Calculated properties

Q: What does r²SCAN give for CaSn<sub>2</sub>Te<sub>3</sub> (Immm)?
A: The E<sub>f</sub> is -0.8 eV atom⁻¹.